DFT results

A neutral missing Te atom (v(Te)) (site 4 of 5) in Cd7S2Te5 (R3m) (supercell size: 42 atoms, reference: pure elements) was studied in HSE06 (remark: doubtful: it includes the strain energy of another functional's geometry), where its E_f equals 2.82 eV.

Within PBEsol, a neutral missing Zn atom (v(Zn)) (5-fold site) in Zn5Y2Si (P2_1/m) (supercell size: 32 atoms, reference: pure elements) is found to have an E_f of 1.49 eV.

Within r²SCAN, a neutral missing B atom (v(B)) in Al3Ga2BN6 (R3) (supercell size: 48 atoms, reference: pure elements) is found to have an E_f of 7.74 eV.

A neutral missing Ge atom (v(Ge)) (next to 5 Ge, 3 Nb and 2 Ta) in NbTaGe4 (C2/m) (supercell size: 48 atoms, reference: pure elements) was studied in r²SCAN, where its E_f equals 2.55 eV.